Computed values

Compound  Case  Method  Remark  Energy relative to AbbA BaC stacking [meV per unit cell]  Interlayer spacing between the facing atomic planes [Å]  Electrostatic potential step (vacuum above minus below) [mV]  Interlayer shear mode of rigid layers [cm-1]  Interlayer breathing mode of rigid layers [cm-1]
antiparallel two-layer stack with the lower GaSe layer on AbbA sites and the upper CdCl2 layer on CbA sites  stacking notation starts at the bottom, capitals mark anions, common in-plane lattice imposed on the layers  DFT-LDA  not checked against measurements  0.87  2.979  77.4  15.3  27.9